Computed values

At the LDA+U level, a free-standing 2D crystal of Ta2NiF12 (space group P-1) (1L) shows a magnetization M of 0.1 μB per atom.
According to r2SCAN, 4H-GeC has a theoretical largest gap near EF of 2.444 eV and a theoretical HOMO-LUMO energy gap ΔEHL of 2.444 eV.
According to PET-OMat-S+D3(BJ) (machine-learned potential), Cu on the Zn site (site 2 of 2) in BiZn2ScO6 (space group R3) (1 of 8 replaced) has a substitution energy of 2.3 eV.
At the PBEsol level, Al3NiCo2 (space group P3m1) shows a ΔHf of -0.2 eV/atom.